amorphous Al2O3 with 7.2 OH/nm², reaction O-H* + Ru(EtCp)2 → O-Ru(EtCp)* + EtCpH (Ru(EtCp)2 = bis(ethylcyclopentadienyl)ruthenium) at a full inhibitor layer of (dimethylamino)trimethylsilane (bound by SiMe3(NMe2) + H* → SiC3H9* + C2H7N; 2.7 per nm²), 1.11 nm² cell / HSE06-D3(BJ)//r2SCAN+rVV10 (remark: not checked against measurements; one patch of a glass that a learned potential made; the slab has a lower form) / reaction energy including product desorption, relative to the separated reactants: 1.91 eV
bare (10-10) face of ruthenium, reaction SiMe3(NMe2) → C5H14NSi* + H* (by C-H scission; SiMe3(NMe2) = (dimethylamino)trimethylsilane), 0.92 nm² cell / optB88-vdW//r2SCAN+rVV10 (remark: not checked against measurements; its electronic state is in doubt; r2SCAN+rVV10's magnetism here may be an artefact) / reaction energy to the adsorbed products relative to the separated reactants (annealed surface): -2.09 eV